Calculated properties

Q: What does Boltzmann equation in PET-MAD, on a structure that the potential relaxed and DFT didn't give for NaAlGe (P6₃mc, no. 186) (temperature: 300)?
A: The average κL at 300 K (MLIP, BTE) is 5.40 W/mK, the highest principal lattice thermal conductivity at 300 K from the Peierls–Boltzmann equation with a machine-learned force field is 5.41 W/mK, the lattice thermal conductivity along the least conductive direction at 300 K (BTE, machine-learned potential) is 5.39 W/mK, the MLIP-based Boltzmann-transport lattice thermal conductivity anisotropy (highest/lowest direction) at 300 K is 1.00, the Tr(κL)/3 of the isotope-pure crystal at 300 K from the phonon Boltzmann equation with an ML interatomic potential is 5.50 W/mK and the mean relative phonon linewidth at 300 K (BTE, machine-learning potential) is 1.66 %.

Task: estimate the Boltzmann equation in PET-OMat, on a structure that the potential relaxed and DFT didn't result for MgMnAl2O6 (R3) (temperature: 300).
Answer: average κL at 300 K (MLIP, BTE) 18.10 W/mK, highest principal lattice thermal conductivity at 300 K from the Peierls–Boltzmann equation with a machine-learned force field 18.35 W/mK, lattice thermal conductivity along the least conductive direction at 300 K (BTE, machine-learned potential) 17.61 W/mK, MLIP-based Boltzmann-transport lattice thermal conductivity anisotropy (highest/lowest direction) at 300 K 1.04, Tr(κL)/3 of the isotope-pure crystal at 300 K from the phonon Boltzmann equation with an ML interatomic potential 18.23 W/mK and mean relative phonon linewidth at 300 K (BTE, machine-learning potential) 0.90 %

Q: What does Boltzmann equation in PET-MAD, on a structure that the potential relaxed and DFT didn't give for ReAlGe (I4mm) (temperature: 300)?
A: The average κL at 300 K (MLIP, BTE) is 20.53 W/mK, the highest principal lattice thermal conductivity at 300 K from the Peierls–Boltzmann equation with a machine-learned force field is 20.65 W/mK, the lattice thermal conductivity along the least conductive direction at 300 K (BTE, machine-learned potential) is 20.29 W/mK, the MLIP-based Boltzmann-transport lattice thermal conductivity anisotropy (highest/lowest direction) at 300 K is 1.02, the Tr(κL)/3 of the isotope-pure crystal at 300 K from the phonon Boltzmann equation with an ML interatomic potential is 21.11 W/mK and the mean relative phonon linewidth at 300 K (BTE, machine-learning potential) is 0.65 %.

Task: estimate the Boltzmann equation in PET-MAD, on a structure that the potential relaxed and DFT didn't result for AuScO₂ (P6₃/mmc, no. 194) (temperature: 300).
Answer: average κL at 300 K (MLIP, BTE) 20.49 W/mK, highest principal lattice thermal conductivity at 300 K from the Peierls–Boltzmann equation with a machine-learned force field 26.96 W/mK, lattice thermal conductivity along the least conductive direction at 300 K (BTE, machine-learned potential) 17.25 W/mK, MLIP-based Boltzmann-transport lattice thermal conductivity anisotropy (highest/lowest direction) at 300 K 1.56, Tr(κL)/3 of the isotope-pure crystal at 300 K from the phonon Boltzmann equation with an ML interatomic potential 20.49 W/mK and mean relative phonon linewidth at 300 K (BTE, machine-learning potential) 1.28 %

Q: What does Boltzmann equation in PET-MAD, on a structure that the potential relaxed and DFT didn't give for ZnBeTe₂ (P4̄m2, no. 115) (temperature: 300)?
A: The average κL at 300 K (MLIP, BTE) is 17.49 W/mK, the Tr(κL)/3 of the isotope-pure crystal at 300 K from the phonon Boltzmann equation with an ML interatomic potential is 19.33 W/mK, the mean relative phonon linewidth at 300 K (BTE, machine-learning potential) is 0.72 %, the coherence fraction κC/κL at 300 K (MLIP, BTE) is 1.20 %, the relative contribution of four-phonon processes to the scattering of heat-carrying modes at 300 K, from the Boltzmann transport equation with a machine-learned potential is 11.0 % and the phonon mean free path at which the normalized cumulative κL reaches 0.5 (BTE with an MLFF, T = 300 K) is 231.5 nm.

Q: What does Boltzmann equation in PET-MAD, on a structure that the potential relaxed and DFT didn't give for CsAgSiTe₃ (P2₁3, no. 198) (temperature: 300)?
A: The average κL at 300 K (MLIP, BTE) is 0.15 W/mK, the highest principal lattice thermal conductivity at 300 K from the Peierls–Boltzmann equation with a machine-learned force field is 0.15 W/mK, the lattice thermal conductivity along the least conductive direction at 300 K (BTE, machine-learned potential) is 0.15 W/mK, the MLIP-based Boltzmann-transport lattice thermal conductivity anisotropy (highest/lowest direction) at 300 K is 1.00, the Tr(κL)/3 of the isotope-pure crystal at 300 K from the phonon Boltzmann equation with an ML interatomic potential is 0.15 W/mK and the mean relative phonon linewidth at 300 K (BTE, machine-learning potential) is 7.59 %.

Q: What does Boltzmann equation in PET-MAD, on a structure that the potential relaxed and DFT didn't give for monoclinic GaAlO₃ (temperature: 300)?
A: The average κL at 300 K (MLIP, BTE) is 24.63 W/mK, the highest principal lattice thermal conductivity at 300 K from the Peierls–Boltzmann equation with a machine-learned force field is 32.92 W/mK, the lattice thermal conductivity along the least conductive direction at 300 K (BTE, machine-learned potential) is 18.19 W/mK, the MLIP-based Boltzmann-transport lattice thermal conductivity anisotropy (highest/lowest direction) at 300 K is 1.81, the Tr(κL)/3 of the isotope-pure crystal at 300 K from the phonon Boltzmann equation with an ML interatomic potential is 24.99 W/mK and the mean relative phonon linewidth at 300 K (BTE, machine-learning potential) is 0.94 %.

Task: estimate the Boltzmann equation in PET-OMat, on a structure that the potential relaxed and DFT didn't result for FeAu4Al3O8 (R-3m) (temperature: 300).
Answer: average κL at 300 K (MLIP, BTE) 19.46 W/mK, highest principal lattice thermal conductivity at 300 K from the Peierls–Boltzmann equation with a machine-learned force field 23.97 W/mK, lattice thermal conductivity along the least conductive direction at 300 K (BTE, machine-learned potential) 17.21 W/mK, MLIP-based Boltzmann-transport lattice thermal conductivity anisotropy (highest/lowest direction) at 300 K 1.39, Tr(κL)/3 of the isotope-pure crystal at 300 K from the phonon Boltzmann equation with an ML interatomic potential 19.48 W/mK and mean relative phonon linewidth at 300 K (BTE, machine-learning potential) 1.15 %

Task: estimate the Boltzmann equation in PET-MAD, on a structure that the potential relaxed and DFT didn't result for Ir₂Sb₃As₃ (R3̄, no. 148) (temperature: 300, grain: 50).
Answer: average κL at 300 K (MLIP, BTE) 13.63 W/mK, highest principal lattice thermal conductivity at 300 K from the Peierls–Boltzmann equation with a machine-learned force field 14.43 W/mK, lattice thermal conductivity along the least conductive direction at 300 K (BTE, machine-learned potential) 13.23 W/mK, MLIP-based Boltzmann-transport lattice thermal conductivity anisotropy (highest/lowest direction) at 300 K 1.09, Tr(κL)/3 of the isotope-pure crystal at 300 K from the phonon Boltzmann equation with an ML interatomic potential 13.69 W/mK and mean relative phonon linewidth at 300 K (BTE, machine-learning potential) 0.33 %

Q: What does Boltzmann equation in PET-OMat, on a structure that the potential relaxed and DFT didn't give for CsLiV₂Si₄O₁₂ (C2/m, no. 12) (temperature: 300) (remark: without scattering by spins)?
A: The average κL at 300 K (MLIP, BTE) is 7.85 W/mK, the highest principal lattice thermal conductivity at 300 K from the Peierls–Boltzmann equation with a machine-learned force field is 11.42 W/mK, the lattice thermal conductivity along the least conductive direction at 300 K (BTE, machine-learned potential) is 0.94 W/mK, the MLIP-based Boltzmann-transport lattice thermal conductivity anisotropy (highest/lowest direction) at 300 K is 12.16, the Tr(κL)/3 of the isotope-pure crystal at 300 K from the phonon Boltzmann equation with an ML interatomic potential is 7.90 W/mK and the a-axis lattice thermal conductivity at 300 K (BTE, machine-learned potential) is 11.42 W/mK.

Task: estimate the Boltzmann equation in PET-OMat, on a structure that the potential relaxed and DFT didn't result for CuRh2ThO6 (Cmmm) (temperature: 300).
Answer: average κL at 300 K (MLIP, BTE) 12.53 W/mK, highest principal lattice thermal conductivity at 300 K from the Peierls–Boltzmann equation with a machine-learned force field 14.70 W/mK, lattice thermal conductivity along the least conductive direction at 300 K (BTE, machine-learned potential) 10.91 W/mK, MLIP-based Boltzmann-transport lattice thermal conductivity anisotropy (highest/lowest direction) at 300 K 1.35, Tr(κL)/3 of the isotope-pure crystal at 300 K from the phonon Boltzmann equation with an ML interatomic potential 12.56 W/mK and mean relative phonon linewidth at 300 K (BTE, machine-learning potential) 1.79 %

Task: estimate the Boltzmann equation in PET-MAD, on a structure that the potential relaxed and DFT didn't result for Li₂CuVS₄ (P4̄2m, no. 111) (temperature: 300).
Answer: average κL at 300 K (MLIP, BTE) 5.45 W/mK, highest principal lattice thermal conductivity at 300 K from the Peierls–Boltzmann equation with a machine-learned force field 10.16 W/mK, lattice thermal conductivity along the least conductive direction at 300 K (BTE, machine-learned potential) 3.09 W/mK, MLIP-based Boltzmann-transport lattice thermal conductivity anisotropy (highest/lowest direction) at 300 K 3.29, Tr(κL)/3 of the isotope-pure crystal at 300 K from the phonon Boltzmann equation with an ML interatomic potential 5.49 W/mK and mean relative phonon linewidth at 300 K (BTE, machine-learning potential) 2.62 %

Task: estimate the Boltzmann equation in PET-MAD, on a structure that the potential relaxed and DFT didn't result for As2Te2Se (P21/c) (temperature: 300).
Answer: average κL at 300 K (MLIP, BTE) 0.53 W/mK, highest principal lattice thermal conductivity at 300 K from the Peierls–Boltzmann equation with a machine-learned force field 0.73 W/mK, lattice thermal conductivity along the least conductive direction at 300 K (BTE, machine-learned potential) 0.33 W/mK, MLIP-based Boltzmann-transport lattice thermal conductivity anisotropy (highest/lowest direction) at 300 K 2.23, Tr(κL)/3 of the isotope-pure crystal at 300 K from the phonon Boltzmann equation with an ML interatomic potential 0.53 W/mK and mean relative phonon linewidth at 300 K (BTE, machine-learning potential) 2.37 %

Q: What does Boltzmann equation in PET-MAD, on a structure that the potential relaxed and DFT didn't give for Cd₄Sb₃As₂P₃ (P2₁, no. 4) (temperature: 300)?
A: The average κL at 300 K (MLIP, BTE) is 2.42 W/mK, the highest principal lattice thermal conductivity at 300 K from the Peierls–Boltzmann equation with a machine-learned force field is 2.51 W/mK, the lattice thermal conductivity along the least conductive direction at 300 K (BTE, machine-learned potential) is 2.29 W/mK, the MLIP-based Boltzmann-transport lattice thermal conductivity anisotropy (highest/lowest direction) at 300 K is 1.10, the Tr(κL)/3 of the isotope-pure crystal at 300 K from the phonon Boltzmann equation with an ML interatomic potential is 2.44 W/mK and the mean relative phonon linewidth at 300 K (BTE, machine-learning potential) is 1.61 %.

Task: estimate the Boltzmann equation in PET-OMat, on a structure that the potential relaxed and DFT didn't result for AgSr₄Dy₄Cu₂AuTe₆Se₆ (Pm, no. 6) (temperature: 300).
Answer: average κL at 300 K (MLIP, BTE) 0.46 W/mK, highest principal lattice thermal conductivity at 300 K from the Peierls–Boltzmann equation with a machine-learned force field 0.70 W/mK, lattice thermal conductivity along the least conductive direction at 300 K (BTE, machine-learned potential) 0.28 W/mK, MLIP-based Boltzmann-transport lattice thermal conductivity anisotropy (highest/lowest direction) at 300 K 2.49, Tr(κL)/3 of the isotope-pure crystal at 300 K from the phonon Boltzmann equation with an ML interatomic potential 0.46 W/mK and mean relative phonon linewidth at 300 K (BTE, machine-learning potential) 5.90 %

Task: estimate the Boltzmann equation in PET-MAD, on a structure that the potential relaxed and DFT didn't result for LiZn₂GaO₄ (I4̄, no. 82) (temperature: 300).
Answer: average κL at 300 K (MLIP, BTE) 20.48 W/mK, highest principal lattice thermal conductivity at 300 K from the Peierls–Boltzmann equation with a machine-learned force field 20.99 W/mK, lattice thermal conductivity along the least conductive direction at 300 K (BTE, machine-learned potential) 19.46 W/mK, MLIP-based Boltzmann-transport lattice thermal conductivity anisotropy (highest/lowest direction) at 300 K 1.08, Tr(κL)/3 of the isotope-pure crystal at 300 K from the phonon Boltzmann equation with an ML interatomic potential 21.62 W/mK and mean relative phonon linewidth at 300 K (BTE, machine-learning potential) 0.90 %